mono-H-terminated Si(111), one H per top-layer Si, etch step I(g) → I (on the site's own Ge), with the surface's Ge-I parted (the first reaction of I• near the Ge-Si back bond of (*Si)GeI3), A = 1.15 nm² per surface cell by transition-state theory on rev-vdW-DF2//r2SCAN+rVV10 (remark: r2SCAN+rVV10 missed its lab check on barriers; a barrierless path may exist; another bond may react more easily; semilocal DFT tends to lower or remove radicals' barriers; without the halogen atom's spin-orbit coupling) => log10 of the pseudo-first-order rate constant in s⁻¹ per free site, from the gas at 1 Torr and 250 °C 4.0, log10 of the pseudo-first-order rate constant in s⁻¹ per free site, from the gas at 1 Torr and 600 °C 4.1
otherwise H-passivated Ge(001)-2×1 surface, reaction SiH2Cl2(g) → SiH2Cl* + Cl* (dissociative adsorption; SiH2Cl goes to the Ge atom and Cl to the Sn atom) at the two atoms of one dimer (bare Ge and bare Sn), lateral cell area of 2.56 nm² by transition-state theory on HSE06-D3(BJ)//r2SCAN+rVV10 with a ωB97M-V cluster correction (remark: r2SCAN+rVV10 missed its lab check on barriers; a barrierless path may exist) => lg(r/s⁻¹) per free surface site, gas → TS, 1 Torr, 300 °C -0.6, lg(r/s⁻¹) per free surface site, gas → TS, 1 Torr, 400 °C -0.3, lg(r/s⁻¹) per free surface site, gas → TS, 1 Torr, 500 °C -0.1, log10 k (s⁻¹) for barrier crossing from the adsorbed state, 300 °C 5.6, log10 k (s⁻¹) for barrier crossing from the adsorbed state, 400 °C 6.5, log10 k (s⁻¹) for barrier crossing from the adsorbed state, 500 °C 7.2
amorphous SiO2 surface bearing 4.1 Si-CH3 groups per square nanometer, etch step (*O)3Si(CH3) + H2O(g) → (*O)3Si(OH) + CH4(g) (H2O replacing CH3), at the silicon atom originally bound to oxygen at 1.62, 1.64 and 1.67 Å and to carbon at 1.85 Å, with the 1.85 Å bond being cleaved, 1.45 nm² slab model by transition-state theory on r2SCAN+rVV10 (remark: this method missed its lab check on barriers; may include the release of crowding strain; one patch of a glass that a learned potential made; one site of one small amorphous model) => common logarithm of the rate in s⁻¹ per empty site for crossing the barrier from the gas at 1 Torr and 25 °C -25.5, common logarithm of the rate in s⁻¹ per empty site for crossing the barrier from the gas at 1 Torr and 250 °C -13.7, common logarithm of the rate in s⁻¹ per empty site for crossing the barrier from the gas at 1 Torr and 600 °C -7.3, log₁₀ of the surface reaction rate constant k (s⁻¹) from the adsorbed state at 25 °C -21.6, log₁₀ of the surface reaction rate constant k (s⁻¹) from the adsorbed state at 250 °C -7.7, log₁₀ of the surface reaction rate constant k (s⁻¹) from the adsorbed state at 600 °C -0.3
otherwise H-covered Si0.5Ge0.5(001)-2×1, strained to the lattice of Si (−2.0%), reaction Si2H6(g) → SiH3* + SiH3* (dissociative adsorption; SiH3 goes to the Si atom and SiH3 to the Ge atom) at the two atoms of one dimer (bare Si and bare Ge), 2.36 nm² cell by transition-state theory on rev-vdW-DF2//r2SCAN+rVV10 (remark: r2SCAN+rVV10 missed its lab check on barriers; one random arrangement of the alloy) => lg(r/s⁻¹) per free surface site, gas → TS, 1 Torr, 400 °C -0.5, lg(r/s⁻¹) per free surface site, gas → TS, 1 Torr, 600 °C 0.1, lg(r/s⁻¹) per free surface site, gas → TS, 1 Torr, 800 °C 0.5, lg(r/s⁻¹) per free surface site, gas → TS, 1 Torr, 1000 °C 0.8, log10 k (s⁻¹) for barrier crossing from the adsorbed state, 400 °C 6.8, log10 k (s⁻¹) for barrier crossing from the adsorbed state, 600 °C 8.1
β-Si3N4(0001) with 6.0 NH2 and 6.0 NH per nm², reaction N-H* + AlMe2Cl → N-AlMeCl* + CH4 (first ligand exchange), 1.50 nm² cell by transition-state theory on ωB97M-V//r2SCAN+rVV10 (remark: r2SCAN+rVV10 missed its lab check on barriers) => lg(r/s⁻¹) per free surface site, gas → TS, 1 Torr, 400 °C 1.0, log10 k (s⁻¹) for barrier crossing from the adsorbed state, 100 °C -6.6, log10 k (s⁻¹) for barrier crossing from the adsorbed state, 200 °C -2.4, log10 k (s⁻¹) for barrier crossing from the adsorbed state, 300 °C 0.3, log10 k (s⁻¹) for barrier crossing from the adsorbed state, 400 °C 2.2
Ge(100)-(2×1), with one Cl on each dimer atom, etch step (*Ge)2(*GeCl)GeCl + HF(g) → (*Ge)2(*GeCl)GeF + HCl(g) (HF replacing Cl), 1.28 nm² cell by transition-state theory on HSE06-D3(BJ)//r2SCAN+rVV10 with a CCSD(T) cluster correction (remark: r2SCAN+rVV10 missed its lab check on barriers) => common logarithm of the rate in s⁻¹ per empty site for crossing the barrier from the gas at 1 Torr and 25 °C -14.3, common logarithm of the rate in s⁻¹ per empty site for crossing the barrier from the gas at 1 Torr and 250 °C -7.0, common logarithm of the rate in s⁻¹ per empty site for crossing the barrier from the gas at 1 Torr and 600 °C -3.0, log₁₀ of the surface reaction rate constant k (s⁻¹) from the adsorbed state at 25 °C -7.1
Cl-terminated (-111) surface of monoclinic HfO2 with 9.2 Cl atoms per nm², ligand transfer Cl* + Hacac → acac* + HCl, which hands acac to a top Hf atom (originally bonded to 4 O and 3 Cl), A = 1.31 nm² per surface cell by transition-state theory on HSE06-D3(BJ)//r2SCAN+rVV10 (remark: r2SCAN+rVV10 missed its lab check on barriers; a higher saddle may lie on the way; a lower path may exist; includes the strain of a crowded layer) => log10 of the pseudo-first-order rate constant in s⁻¹ per free site, from the gas at 1 Torr and 150 °C -8.9, log10 of the pseudo-first-order rate constant in s⁻¹ per free site, from the gas at 1 Torr and 250 °C -7.2, log10 of the pseudo-first-order rate constant in s⁻¹ per free site, from the gas at 1 Torr and 350 °C -6.0, log10 k (k in s⁻¹) at 150 °C, starting from the adsorbed state -3.2, log10 k (k in s⁻¹) at 250 °C, starting from the adsorbed state -0.3, log10 k (k in s⁻¹) at 350 °C, starting from the adsorbed state 1.7
clean IrO2(110), etch step CHF3(g) → CHF (on 1 O) + 2 F (each on 1 Ir) (CHF3 breaking its C-F bond), A = 1.20 nm² per surface cell by transition-state theory on rev-vdW-DF2//r2SCAN+rVV10 (remark: not checked against measurements; a lower path may exist; a structure isn't fully relaxed) => log10 of the pseudo-first-order rate constant in s⁻¹ per free site, from the gas at 1 Torr and 25 °C -8.2, log10 of the pseudo-first-order rate constant in s⁻¹ per free site, from the gas at 1 Torr and 250 °C -3.9, log10 of the pseudo-first-order rate constant in s⁻¹ per free site, from the gas at 1 Torr and 600 °C -1.4, log10 k (k in s⁻¹) at 25 °C, starting from the adsorbed state -5.7, log10 k (k in s⁻¹) at 250 °C, starting from the adsorbed state 2.4, log10 k (k in s⁻¹) at 600 °C, starting from the adsorbed state 6.8
4H-SiC (000-1) surface with the remaining sites H-covered, reaction H2(g) + Cl* → H* + HCl(g) (exchange with a surface group; the two bonds swap partners) at a surface C atom, with an H-terminated C neighbour, 0.98 nm² supercell by transition-state theory on r2SCAN+rVV10 (remark: not checked against measurements) => lg(r/s⁻¹) per free surface site, gas → TS, 1 Torr, 1100 °C -4.1, lg(r/s⁻¹) per free surface site, gas → TS, 1 Torr, 1350 °C -2.5, lg(r/s⁻¹) per free surface site, gas → TS, 1 Torr, 1600 °C -1.3